DFT results

* Rh3Pt3Au2Zn4 [#139]: GGA-PBEsol density of states within about 0.4 eV of the Fermi level 0.722 states/eV per atom
* ScIn2AlN4 [#38]: r²SCAN+rVV10 (remark: doubtful: it includes the strain energy of another functional's geometry) energy of formation -0.93 eV/atom
* Sn2OF2 [#12]: HSE06+BSE refractive index at 589 nm with excitons 2.565
* strontium aluminum niobate [#123]: GGA-PBEsol (remark: doubtful) mean electronic relative permittivity 4.983, long-wavelength refractive index (mean over directions) 2.232
* ZrGa2In [#123]: HSE volume 18.9 Å³/atom
* LaIrAl6 [P4/mmm]: LDA density of states within about 0.2 eV of the Fermi level 0.355 states/eV per atom
* Cd2GeSiN4 [#82]: r²SCAN density 6.395 g/cm³, mean distance to the nearest neighbour 1.894 Å, lattice constant a 4.861 Å, lattice constant c 8.387 Å, mean distance from the Cd site to its 4 nearest neighbours 2.271 Å
* Nb2C [P-3m1]: GGA-PBEsol volume 13.8 Å³/atom
* Ba2SrMg2As4 [#12]: r²SCAN+SOC volume 28.6 Å³/atom
* Cd3Zn2Se2Te3 [#44], +1% biaxial strain in the (010) plane: Stillinger-Weber (force field) (remark: without LO-TO splitting) top optical phonon 302 cm-1
* Rb2CdF4 [#139]: GGA-PBEsol static permittivity 16.7
* In3Al2GaSb6 [#157]: r²SCAN lattice constant a 7.757 Å, lattice constant c 7.399 Å, density 5.162 g/cm³, mean distance to the nearest neighbour 2.711 Å, shortest distance from Al to its first shell of neighbours 2.676 Å, longest distance from Al to its first shell of neighbours 2.723 Å
* TaWSe3Te [P3m1], -1.5% biaxial strain in the (0001) plane: rVV10 lowest optical phonon at the zone centre (negative if imaginary) 19.06 cm⁻¹
* BaTeSe2 [P4mm], +2% biaxial strain in the (001) plane: WC (remark: doubtful: the k-points may have missed a band edge, or a crossing of bands) density of states within about 0.2 eV of the Fermi level 0.111 states/eV per atom
* Ti4CuAgAl6 [#12]: GGA-PBEsol energy of formation -0.37 eV/atom
* WMoRu4Ir2 [Amm2]: GGA-PBEsol volume 13.9 Å³/atom
* CdSiN2 [I-42d], +2.4% biaxial strain in the (001) plane: r²SCAN lattice constant a 4.916 Å, lattice constant c 7.892 Å, density 5.867 g/cm³, mean distance to the nearest neighbour 1.893 Å, shortest distance from Cd to its first shell of neighbours 2.312 Å, longest distance from Cd to its first shell of neighbours 2.312 Å
* Li2TeF6 [#162]: RPA@r²SCAN energy of formation -2.50 eV/atom
* Cu2CdPbSTe3 [#8]: rSCAN density of states within about 0.2 eV of the Fermi level 0.226 states/eV per atom
* Cs3AgF4 [#71]: GGA-PBEsol volume 23.6 Å³/atom
* BiAlO3 [#99], at 5 GPa: HSE computed smallest direct gap 3.765 eV
* NaGaPH [#156]: GGA-PBEsol volume 17.1 Å³/atom
* LiNbOsSi [F-43m]: HSE mean electron mass 0.31 m_e
* Rh5Sn [#65]: LDA density of states within about 0.4 eV of the Fermi level 1.146 states/eV per atom
* Mo3Cu [#71]: SG4 computed band gap 0.00 eV
* SnSi2P3 [P1]: r²SCAN+D3(BJ) density 3.317 g/cm³, mean distance to the nearest neighbour 2.300 Å, lattice constant a 6.300 Å, lattice constant b 6.301 Å, lattice constant c 8.078 Å, mean distance from Si to its 4 nearest neighbours 2.319 Å
* MgZn5Te6 [#156]: GW (G0W0 from HSE06) computed band gap 2.75 eV
* AgAu3Br3I [#8]: r²SCAN density 6.643 g/cm³, mean distance to the nearest neighbour 2.487 Å, lattice constant a 8.658 Å, lattice constant b 8.923 Å, lattice constant c 6.947 Å, β of the conventional cell 97.07 °
* TiAgAl [#71]: HSE density of states within about 0.2 eV of the Fermi level 0.679 states/eV per atom
* Mg2HfTaN4 [#10]: GGA-PBEsol bulk modulus 211 GPa
* YScO4 [#8], at 6 GPa: PET-OMAD-S (machine-learned potential) (remark: without LO-TO splitting) top optical phonon 918 cm-1
* Ti3Cu2Al3 [#156]: PET-OMat-S (machine-learned potential) (remark: without LO-TO splitting) top optical phonon 331 cm-1